* LuCoO3 perovskite (space group Pnma): r²SCAN calculated density 9.44 g/cm³, energy relative to competing phases 19 meV/atom, cohesive energy 6.10 eV atom⁻¹
* K2Te3 (space group Pnma, no. 62): r2SCAN+rVV10 calculated density 4.16 g/cm³, energy relative to competing phases -28 meV/atom, cohesive energy 2.72 eV atom⁻¹
* Y2Ge (space group Cmcm, no. 63): r2SCAN+rVV10 calculated density 5.28 g/cm³, energy relative to competing phases 80 meV/atom, cohesive energy 5.01 eV atom⁻¹, Fermi-level density of states 0.27 per eV per atom
* DyPtSi (space group Pnma, no. 62): r²SCAN calculated density 11.54 g/cm³, energy relative to competing phases 9 meV/atom, Fermi-level density of states 0.41 per eV per atom
* BiSiTe3 (space group P-31m): r2SCAN+rVV10 calculated density 6.12 g/cm³, energy relative to competing phases -38 meV/atom, cohesive energy 3.19 eV atom⁻¹
* Ca2HgZnSe4 (space group I-42m, no. 121): r2SCAN+rVV10 calculated density 4.59 g/cm³, energy relative to competing phases 238 meV/atom, cohesive energy 3.41 eV atom⁻¹
* SrPd3Ga2 (space group P6/mmm): r²SCAN calculated density 8.20 g/cm³, energy relative to competing phases -58 meV/atom, cohesive energy 4.11 eV atom⁻¹, Fermi-level density of states 0.19 per eV per atom
* La5IrIn2 (space group Pbam, no. 55): r2SCAN+rVV10 calculated density 7.30 g/cm³, energy relative to competing phases 10 meV/atom, cohesive energy 4.84 eV atom⁻¹, Fermi-level density of states 0.88 per eV per atom
* Zn2Si2As3P (space group C2, no. 5): r2SCAN+rVV10 calculated density 4.46 g/cm³, energy relative to competing phases 3 meV/atom, cohesive energy 3.51 eV atom⁻¹
* YPdGe2 (space group Immm, no. 71): r²SCAN calculated density 7.33 g/cm³, energy relative to competing phases 6 meV/atom, cohesive energy 4.79 eV atom⁻¹, Fermi-level density of states 0.33 per eV per atom
* sulvanite-type Cu3VSe4: r²SCAN calculated density 5.32 g/cm³, energy relative to competing phases -124 meV/atom, cohesive energy 3.88 eV atom⁻¹
* As2TeSe2 (space group R3m, no. 160): r²SCAN calculated density 5.63 g/cm³, energy relative to competing phases 45 meV/atom, cohesive energy 2.66 eV atom⁻¹